The neutral arsenic self-interstitial in ordered NbAs$_{0.375}$P$_{0.625}$ (Cm, no. 8) (32-atom cell, chemical potentials of the pure elements) was studied in DFT-PBE (remark: doubtful: it includes the strain energy of another functional's geometry), where its defect formation enthalpy ΔH$_{f}$ equals 4.55 eV.